Formula, Symmetry, Theory, Remark, Alloy formation enthalpy from the R-3m parent compounds UO2Cl2 and US2Cl2 [meV/atom]
rhombohedral USOCl2, No. 160, MACE-MPA-0+D3(BJ) (machine-learned potential), doubtful: the cell and its end members may not have kept one structure, 42.50